Simulation summary

Calculations on NaBaBi (P4/nmm) with PBEsol (remark: without LO-TO splitting) yield a maximum zone-center phonon frequency (no LO-TO splitting) of 172 cm-1.
Calculations on hcp Mg (P6$_3$/mmc) (uniaxial strain ∥ [11$\bar{2}$0]: -3.6%, transverse dimensions constant) with r²SCAN yield an average nearest-neighbor distance of 3.077 Å, a shortest center-to-vertex distance in the Mg coordination polyhedron of 3.077 Å and a maximum distance from Mg to its first-shell neighbors of 3.163 Å.
With r²SCAN, we obtain for iron cobalt aluminum silicide (FeCo$_5$Al$_3$Si$_3$) (Imm2) (remark: doubtful) a density of 6.623 g cm⁻³, an average nearest-neighbor distance of 2.400 Å, a lattice parameter a of 3.941 Å, a lattice parameter b of 11.82 Å, a lattice parameter c of 5.549 Å and an average bond length from Co to its 8 closest atoms of 2.410 Å.
Calculations on SrMgAg5 (I-4m2) (+0.75% uniaxial strain along [001]) with r²SCAN (remark: without LO-TO splitting) yield a maximum zone-center phonon frequency (no LO-TO splitting) of 249 cm-1.
With PET-MAD-S 1.6 (machine-learned potential), we obtain for AlIn3P3Sb (Pm) (-1.2% uniaxial strain along [100]) an energy relative to the unstrained structure of 0.616 meV per atom and a uniaxial stress (tension positive) of -0.623 GPa.
With optB88-vdW, we obtain for FeSr$_2$O$_2$F$_2$ (I4/mmm) (uniaxial [110] strain of -2.4%) a N(E) within ~0.2 eV of E$_F$ of 0.334 states/eV per atom, a spin polarization near the Fermi level of -74.83 % and a highest spin magnetic moment among all atomic sites of 2.899 μB.
With r²SCAN+D3(BJ), we obtain for Y$_2$OH$_4$ (R$\bar{3}$m) an average electron effective mass of 0.93 m₀.
With PBEsol, we obtain for B19 PtMo (remark: without LO-TO splitting) a maximum zone-center phonon frequency (no LO-TO splitting) of 227 cm-1.